| Crystal | Space group | Case | Method | Remark | Result |
|---|---|---|---|---|---|
| the aqueous cleavage of the Ti-N bond of Ti(OH)3-NHTi(OH)3 (a cluster model of the oxidised surface of a nitride of Ti) by water (helped by NH3) | - | 3 further explicit waters, etchant at 1 mol/L, hydrolysis | PBE0-D3(BJ)/SMD//B3LYP-D4 | this method missed its lab check; the metal has fewer neighbors than in many solids, so may react far more easily than its film; the metal may hold too few waters; ωB97M-V's barriers on metals are below measured ones; forms with a further bridge, which can be much lower, were left out | Gibbs free energy of activation ΔG‡ at 25 °C for the greatest climb from the reactants or any previously reached minimum 21.7 kJ/mol; log10 of the per-bond transition state theory rate in s⁻¹ at 25 °C in 1 M etchant 9.0 |
| reaction Al(CH3)2(Cp)* → Al(CH3)2* + (Cp)* on Al-terminated θ-CuAl2(001) | - | - | optB88-vdW//rev-vdW-DF2 | the same calculation in rev-vdW-DF2 missed its lab check; an adsorbate's ring lies on the surface, and has nearly left its metal; DFT didn't follow the whole path | activation energy (Ea) relative to the adsorbed reactant state 0.09 eV |
| GaAs (gallium monoarsenide) | - | Be-As pair (Be_Ga–As_Ga), charge 0, spin 1/2, about Cs symmetry, nucleus: Ga with 4 As at 2.45 to 2.46 Å, 14.16 Å from the atom with the most spin | r2SCAN on HSE06 geometries | - | integrated spin magnetization in the atom's Voronoi volume 0.005 electrons |
| initially bare monoclinic HfO2(-111), then modified (O replaced by 2 Cl: 3.1 per nm²) | - | recoil ejection of Hf from the surface, kick along the outward normal to the Hf atom, which has 5 Hf-O and 1 Hf-Cl bonds to the surface and lies 2.63 Å below the highest atom, 1.31 nm² cell at 0 K | r2SCAN molecular dynamics | not checked against measurements; may be off, as the trajectory didn't conserve energy well | outward translational energy of desorbed HfO2 (estimated, 22.56 eV recoil) 0.03 eV |
| H/Si(111) at 1 ML coverage (one H atop each surface Si) | - | band of the symmetric Si-C stretch of CH3 bonded to Si (mixed with the bend of SiH bonded to three Si; one mode per cell) at the reacting site after the step Si-H* + SiMe3(NMe2) → Si-SiMe3* + HNMe2, simulation cell of 1.2 nm² | r2SCAN+rVV10 | not checked against measurements; the product may have lower forms | integrated IR absorption intensity per cell, polarised along the surface normal 3.5 km/mol |
| indium zinc oxide (amorphous, 1 In per 2 Zn) | - | O atom (bonded to 2 In and 2 Zn at 1.97 to 2.25 Å) (the lower in coupling of 2 such), pristine, quenched model 4 | LAK on r2SCAN geometries | such values missed their lab check; a learned potential made the glass | electric quadrupole coupling constant C_Q of the O-17 nucleus -3.07 MHz |
| amorphous Ga-Zn oxide (Ga:Zn = 1:1) | - | O atom (neighbours Ga at 1.90 Å (which has 4 O), Zn at 1.99 Å (3 O), Zn at 2.02 Å (4 O), Zn at 2.12 Å (4 O); 3.71 Å from the defect) at an O vacancy holding one H (charge 0; as H on metal; the missing O was bonded to 2 Ga and 1 Zn; nearest metals Ga at 1.7 Å, Ga at 1.9 Å, Zn at 2.3 Å, Zn at 3.0 Å and Zn at 3.3 Å) | HSE06 on r2SCAN geometries | a learned potential made the glass; it may ionize in a larger cell; this form is never the stable one in HSE06 | s-orbital spin population in the atom's PAW sphere 0.004 electrons; p-orbital spin population in the atom's PAW sphere 0.018 electrons |
| amorphous Al2O3 with 7.2 OH per nm² | - | surface Al atom (bonded to 4 O, and to O of the adsorbate; 1.7 Å below the adsorbate-free surface's top heavy atom) beside intact adsorbed Hf(OtBu)4, coverage 0.45 per nm² | r2SCAN ΔSCF on r2SCAN+rVV10 geometries | its lab check passed, but had no case like this; one small patch, and a learned potential made the glass; the surface is metastable, as it has a lower form; partly dissociated, with a bond stretched by over 18%; a bond of the surface opens | ΔEB(Al 2p3/2) relative to the substrate line 0.41 eV; Al 2p3/2 BE shift from the substrate line (initial-state part only) 0.38 eV; final-state component of the Al 2p3/2 CLS (referenced to the substrate line) 0.03 eV |
| AlCu3 | Pmmn | free-standing 0.98 nm diameter [001] nanowire, a shorter than b, 28 atoms per repeat, as Al7Cu21 | r²SCAN | - | average bond length change upon relaxation from the ideal cut -1.2 %; largest center-to-center distance between atoms across the nanowire 8.9 angstrom |
| hydroxylated wurtzite ZnO(0001), with 5.6 bridging OH per nm² | - | ordered monolayer of the aminosilane C16H37NSi (O-H* + R-SiMe2(NMe2) → O-SiMe2R* + HNMe2, R = dodecyl), Γ = 2.22 molecules nm⁻², 2/cell | optB88-vdW on rev-vdW-DF2 geometries | this kind of calculation missed its lab check; the polar slab has an unscreened field; such changes were mostly too negative | work function change upon coating (vacuum level shift, no band bending) 0.64 eV |
| hydroxylated bixbyite In2O3(111), with 3.4 bridging OH per nm² | - | surface O atom (bonded to H and 3 In; 0.9 Å below the adsorbate-free surface's top heavy atom) beside reacted HBr (split into Br (on In) and H (on O)), coverage 0.56 per nm² | r2SCAN on r2SCAN+rVV10 geometries | other products may be lower | atoms-in-molecules (AIM) charge on O in the ground state -1.32 e; O Bader charge (core-hole state, incl. hole charge) -0.89 e |
| unmodified AlN (10-10) surface | - | ordered monolayer of the thiol C11H24OS (R-SH → RS* + H*, R = 11-hydroxyundecyl, H* on a surface anion), Γ = 3.24 molecules nm⁻², 1/cell | rev-vdW-DF2 | this kind of calculation missed its lab check; such tilts were far too large | tail-group tilt (from surface normal) 53 degrees |